DFT results

hexagonal Fe3Ge, cobalt replacing germanium, 1 in 6
functional: HSE
DOS near EF (about ±0.4 eV): 0.343 states/eV per atom
spin polarization near the Fermi level: -38.22 %
M_tot per cell: 55.94 μ_B
highest spin moment of any atom: 3.194 μ_B

TmH3 in P63/mmc
functional: r²SCAN
DOS near EF (about ±0.4 eV): 0.468 states/eV per atom
spin polarization near the Fermi level: -92.45 %
highest spin moment of any atom: 1.815 μ_B

tetragonal potassium scandium bismuth selenide K2Sc2Bi2Se in No. 139, chlorine replacing selenium, 1 in 5
functional: HSE
DOS near EF (about ±0.4 eV): 0.147 states/eV per atom

triclinic intermetallic Sc3Hf9Al22Ga2 in No. 1, far pair
functional: HSE
DOS near EF (about ±0.4 eV): 0.275 states/eV per atom

NbRu2Cu in P4/mmm, neutral Cu-on-Nb antisite, 32-atom cell
functional: r²SCAN
DOS near EF (about ±0.4 eV): 0.958 states/eV per atom

Sr2Au3AgAl4 in C222, Ga substituting for Al (site 3 of 3), 1 in 12
functional: optB88-vdW
DOS near EF (about ±0.4 eV): 0.473 states/eV per atom

HfCuAl2 in P4/mmm, neutral Hf vacancy, 32-atom cell
functional: r²SCAN
DOS near EF (about ±0.4 eV): 0.388 states/eV per atom

Sr4Sn2Bi5 in P-1, neutral Bi vacancy (site 3 of 3), 33-atom cell
functional: HISS
DOS near EF (about ±0.4 eV): 0.345 states/eV per atom